| compound | symmetry | method | remark | energy of mixing from CoAuIn2 and CuAuIn2 in the Cmmm structure [meV/atom] |
|---|---|---|---|---|
| CoCu2Au3In6 | P2/m | WC | doubtful: it includes the strain energy of another functional's geometry | -18.74 |